DFT results

HSE03 run on Cs2MnI5Br in I4mm finished: calculated energy band gap = 0.0 eV
evGW0@r²SCAN run on potassium fluoroselenite in P21/m, +1.6% uniaxial strain along [100] finished: calculated energy band gap = 7.6 eV
r²SCAN+rVV10 run on MnCaBrCl5 in P1 finished: calculated energy band gap = 1.2 eV
HSE06+D3(BJ) run on Sn3PtS6Se2 in P3m1, -2.4% uniaxial strain along [11-20] finished: calculated energy band gap = 1.0 eV
HISS run on Ti5NbC6 in P-3m1 finished: calculated energy band gap = 0.0 eV
B3LYP run on YRhTe in F-43m, on the lattice of ScRhTe finished: calculated energy band gap = 1.7 eV
LC-ωPBE run on Al3InSbAs3 in P3m1 finished: calculated energy band gap = 5.6 eV
BEEF-vdW run on InYS3 in Cm finished: calculated energy band gap = 1.0 eV
rMS-RPBEl run on IrAlO4 in I41md finished: calculated energy band gap = 0.0 eV
DFT-LDA run on Al3PSb2 in I-4m2 finished: calculated energy band gap = 0.8 eV
mBJ run on SnSb2S2Te2 in R3m, +0.8% uniaxial strain along [1-100] finished: calculated energy band gap = 0.2 eV
HSE06 hybrid DFT run on InIrBe4 in F-43m finished: calculated energy band gap = 0.4 eV
PBE0 run on Ba2H3Br in P-3m1 finished: calculated energy band gap = 3.8 eV
HISS run on Al2IrMo3Ta2 in P4mm finished: calculated energy band gap = 0.0 eV
HSE06 hybrid DFT run on Mo3Ta2C2N3 in P3m1 finished: calculated energy band gap = 0.0 eV
r²SCAN+D4 run on SrCs2F4 in I4/mmm finished: calculated energy band gap = 6.5 eV
HSE06 hybrid DFT run on Ga2STe2 in Imm2, at 2 GPa finished: calculated energy band gap = 2.2 eV
SG4 run on CdBe2S2Se in Cmc21 finished: calculated energy band gap = 2.5 eV
BLYP run on AgAuBaGe2 in I-4m2 finished: calculated energy band gap = 0.0 eV
r²SCAN+rVV10 run on TlOsOCl4 in C2/m finished: calculated energy band gap = 0.0 eV
r²SCANh run on AlGa2PAs2 in Cm finished: calculated energy band gap = 2.2 eV
rev-vdW-DF2 run on InGaSSe in Cm, -0.75% biaxial strain in the (001) plane finished: calculated energy band gap = 1.0 eV
B3LYP run on MgAgCsTe2 in I-4m2, +1.5% uniaxial strain along [100] finished: calculated energy band gap = 2.9 eV
HSE06 hybrid DFT run on Al2B2P3As in P3m1, +4.5% shear strain between [0001] and [11-20] finished: calculated energy band gap = 0.6 eV